Within DFT-PBE, MgZn$_2$O$_3$ (Cm) (-1% biaxial strain in the (001) plane) is found to have a V/N of 12 Å³ per atom.
Ti2GdNaO6 (#121) was studied in SevenNet-0 (machine-learned potential), where its lowest q = 0 optical phonon frequency ν$_{opt}$ (minus sign if imaginary) equals -132.8 1/cm.